Computed values

DFT-PBEsol predicts that monoclinic Mn₂SeTe (#8) ((010) plane strained biaxially by -1%) has a maximum distance from Te to its first-shell neighbors of 2.671 angstrom and a perpendicular strain ε⊥ along the (010) normal of 0.988 %.
rev-vdW-DF2 gives Zr2S3Te (Pmn21) (-1% biaxial strain in the (010) plane) a maximum distance from Te to its first-shell neighbors of 2.963 angstrom and a perpendicular strain ε⊥ along the (010) normal of 0.696 %.
DFT-PBE predicts that monoclinic SnGe₃SeTe₃ (#8) ((001) plane strained biaxially by +2%) has a maximum distance from Te to its first-shell neighbors of 3.281 angstrom and a perpendicular strain ε⊥ along the (001) normal of -1.444 %.
PBE+D3(BJ) gives Sb4STe5 (Pm) (-3% uniaxial strain along [001]) a maximum distance from Te to its first-shell neighbors of 3.210 angstrom.
r2SCAN+rVV10 gives monoclinic WV₃SeTe₇ (#6) ((001) plane strained biaxially by -1%) a maximum distance from Te to its first-shell neighbors of 2.817 angstrom and a perpendicular strain ε⊥ along the (001) normal of 0.753 %.
PBE+D3(BJ) gives orthorhombic LaYTe₆ (#38) ((001) plane strained biaxially by +0.5%) a maximum distance from Te to its first-shell neighbors of 3.376 angstrom and a perpendicular strain ε⊥ along the (001) normal of -0.301 %.
DFT-PBEsol predicts that In2Ga2Se3Te (Fmm2) has a maximum distance from Te to its first-shell neighbors of 2.638 angstrom.
r2SCAN+D3(BJ) gives monoclinic W₃MoS₄Te₄ (#6) (uniaxial strain ε = +1% along [010]) a maximum distance from Te to its first-shell neighbors of 2.763 angstrom and a mean lateral strain ε_lat of -0.331 %.
PBE+D3(BJ) predicts that W3MoTe8 (Pm) (+2.25% uniaxial strain along [001]) has a maximum distance from Te to its first-shell neighbors of 2.816 angstrom and a mean lateral strain ε_lat of -0.374 %.
DFT-PBE gives monoclinic Pb₆S₃SeTe₂ (#12) (uniaxial strain ε = -1.6% along [100]) a maximum distance from Te to its first-shell neighbors of 3.242 angstrom and a mean lateral strain ε_lat of 0.534 %.
DFT-PBE predicts that AgTe (Pnma) (-3.6% biaxial strain in the (001) plane) has a maximum distance from Te to its first-shell neighbors of 3.342 angstrom and a perpendicular strain ε⊥ along the (001) normal of 5.070 %.
DFT-PBEsol gives monoclinic MgMnTe₂ (#8) (uniaxial strain ε = +2.25% along [001]) a maximum distance from Te to its first-shell neighbors of 2.821 angstrom and a mean lateral strain ε_lat of -0.768 %.
PBE+D3(BJ) gives monoclinic Pt₃TeSe₅ (#8) ((010) plane strained biaxially by -1.6%) a maximum distance from Te to its first-shell neighbors of 2.634 angstrom and a perpendicular strain ε⊥ along the (010) normal of 0.928 %.
PBE+D3(BJ) predicts that monoclinic Te₂As₂S (#12) ((100) plane strained biaxially by +2.4%) has a maximum distance from Te to its first-shell neighbors of 3.069 angstrom and a perpendicular strain ε⊥ along the (100) normal of -1.413 %.
DFT-PBEsol predicts that Ge2Bi2Te5 (Cm) (-2% uniaxial strain along [010]) has a maximum distance from Te to its first-shell neighbors of 3.294 angstrom and a mean lateral strain ε_lat of 0.176 %.
PBE+D3(BJ) gives monoclinic InTe (#12) ((001) plane strained biaxially by -3%) a maximum distance from Te to its first-shell neighbors of 2.890 angstrom and a perpendicular strain ε⊥ along the (001) normal of 7.003 %.
DFT (LDA) predicts that orthorhombic Cd₃HgSe₂Te₂ (#25) has a maximum distance from Te to its first-shell neighbors of 2.771 angstrom.
PBE+D3(BJ) gives Mo4S5Te3 (Pm) (+1% uniaxial strain along [010]) a maximum distance from Te to its first-shell neighbors of 2.707 angstrom and a mean lateral strain ε_lat of -0.184 %.
r2SCAN+D3(BJ) predicts that orthorhombic WMo₃S₆Te₂ (#44) ((010) plane strained biaxially by +1.5%) has a maximum distance from Te to its first-shell neighbors of 2.713 angstrom and a perpendicular strain ε⊥ along the (010) normal of -0.609 %.
PBE+D3(BJ) predicts that monoclinic Mo₂TeS₃ (#8) (uniaxial strain ε = +2% along [001]) has a maximum distance from Te to its first-shell neighbors of 2.717 angstrom and a mean lateral strain ε_lat of -0.375 %.
PBE+D3(BJ) gives orthorhombic AuAlTeSe (#25) (at 4 GPa) a maximum distance from Te to its first-shell neighbors of 2.765 angstrom and a change in cell volume of -8.308 %.
r2SCAN+D3(BJ) predicts that monoclinic W₄S₃Se₄Te (#8) (uniaxial strain ε = -1.6% along [010]) has a maximum distance from Te to its first-shell neighbors of 2.704 angstrom and a mean lateral strain ε_lat of 0.281 %.
rev-vdW-DF2 gives Ge4S2SeTe (Pm) (+1% biaxial strain in the (001) plane) a maximum distance from Te to its first-shell neighbors of 3.328 angstrom and a perpendicular strain ε⊥ along the (001) normal of -0.188 %.